Calculated properties

bare Si(100) in the p(2×2) buckled-dimer reconstruction, Cl atom (bonded to Si of the surface; 1.7 Å above the adsorbate-free surface's top heavy atom; one of 2 alike) of reacted InCl3 (split into In (on Si) and 3 × Cl (on Si)), coverage 0.85 per nm²
functional: PBEsol ΔSCF on r2SCAN+rVV10 geometries
remark: its lab check passed, but had no case like this; other products may be lower
core-level Cl 2p3/2 binding energy (from the vacuum level of the adsorbate-free surface, calibrated to one measured line): 204.00 eV

bare Mo(110), reaction SiMe2(nBu)(NMe2) → C8H20NSi* + H* (by C-H scission; SiMe2(nBu)(NMe2) = butyl(dimethylamino)dimethylsilane), 1.12 nm² cell
functional: r2SCAN+rVV10
remark: crowded by its periodic images
C-H distance at the transition state (a bond that the reaction breaks): 1.49 Å
lower bound on the transition state's imaginary frequency: 1073 cm-1
zero-point correction to the transition-state energy (relative to the separated reactants): -0.19 eV

clean Co(0001), bis(ethylcyclopentadienyl)ruthenium adsorbed on a full inhibitor layer of (dimethylamino)trimethylsilane (bound by SiMe3(NMe2) → SiC5H14N* + ½ H2; 2.0 per nm²), 1.47 nm² cell
functional: r2SCAN+rVV10
remark: not checked against measurements
molecular adsorption energy (negative if bound): -0.89 eV

amorphous Si3N4 surface with 4.3 NH2 and 4.3 NH groups per nm², Cl atom (bonded to Si; accepting an H bond from N; Cl-Si 2.21 Å) of intact adsorbed SiHCl3, coverage 0.86 per nm²
functional: r2SCAN ΔSCF on r2SCAN+rVV10 geometries
remark: its lab check passed, but had no case like this; one small patch, and a learned potential made the glass; the surface is metastable, as it has a lower form
core-level Cl 2p3/2 binding energy (from the vacuum level of the adsorbate-free surface, calibrated to one measured line): 202.76 eV

AlRh in Pm-3m, #221, V_Al at the (110) APB, with a shift of 1/2[1-11], after sliding sideways from the ideal structure
functional: PBEsol on r2SCAN geometries
remark: not checked against measurements; the reference site may not be converged
segregation energy (on the site nearest the fault plane, negative if bound): 1.156 eV
segregation energy (on the lowest site near the fault, negative if bound): 0.475 eV

Al(CH3)3* dissociation to Al(CH3)2* and CH3* on Al–Ni-terminated NiAl(110) with an adlayer of 12.8 Al atoms nm⁻², 0.94 nm² cell
functional: harmonic transition-state theory on rev-vdW-DF2
remark: this method missed its lab check on clean surfaces' barriers; an adsorbed state may be short-lived; the surface itself rearranges; no saddle, as the path falls straight to the products; may be too fast, as any rise to the separated fragments isn't counted; a reactant or product has no intact minimum
log10 of the backward rate constant in s⁻¹ (300 °C, per site at unit coverages): 10.1

gaseous Rh(OH), name: hydroxorhodium
functional: ωB97X-D3(BJ)
harmonic wavenumber (mode 1 of 3 in ascending order): 571 cm-1
harmonic wavenumber (mode 2 of 3 in ascending order): 759 cm-1
harmonic wavenumber (mode 3 of 3 in ascending order): 3853 cm-1

reaction Rh(CH2CHCHCH2)Cp(g) + 1/4 CH3CH2OH(g) → Rh(s) + CpH(g) + CH2CHCHCH2(g) + 1/4 CH2CO(g)
functional: ωB97M(2) with measured sublimation enthalpies
remark: the same calculation in ωB97M-V missed its lab check
reaction enthalpy at 298 K: 0.75 eV

w-AlN:Lu with Lu at 8.33% of cation sites, (0001) film at -1% biaxial strain, one quasi-random Al44Lu4N48 cell
functional: GGA-PBEsol
remark: not checked against measurements
longitudinal sound speed along c at open circuit: 9.27 km/s

low-density amorphous structure of InGaZnO4 at 5.24 grams per cubic centimetre, Zn atom (bonded to 4 O at 1.91 to 2.09 Å), defect-free, quenched sample 4
functional: LAK on r2SCAN geometries
remark: such values missed their lab check; a learned potential made the glass
quadrupole coupling C_Q of ⁶⁷Zn: 17.6 MHz

the aqueous cleavage of the Si-O bond of SiH-O at a corner of the cage Si4O6, whose other corners bear H (a cluster model of hydrogen silsesquioxane) by OH⁻, 3 further explicit waters, etchant at 1 mol/L, associative path
functional: r2SCAN-D4/SMD//B3LYP-D4
remark: this method missed its lab check; the change with temperature is unreliable; rough, as its top isn't a saddle
log10 of the Eyring rate per bond in s⁻¹ (80 °C, 1 mol/L of etchant): 5.3

reaction cyclo[CH(SiCl)CHCHCHCH]* → (Cp)* + SiCl* on Si-terminated ZrSi2(021) (axes c < a < b)
functional: rev-vdW-DF2
Si-C distance in the transition state (breaking bond): 2.30 Å
magnitude of the transition state's imaginary frequency (rigid slab): 165 cm-1
net Bader charge on the adsorbate in the transition state: -0.67 e
zero-point correction to the forward barrier: -0.04 eV